Formula & Symmetry & System & Functional & D(E) averaged from about 0.4 eV below to about 0.4 eV above EF [states/eV per atom] \\
\hline
Y2Rh5P2 & P4/mmm & neutral H interstitial, 36-atom cell & hybrid DFT (HSE06) & 0.298 \\
Ca2Mg6Y & P6/mmm, No. 191 & neutral Ca-on-Mg antisite defect, 27-atom supercell & DFT (r2SCAN) & 0.793 \\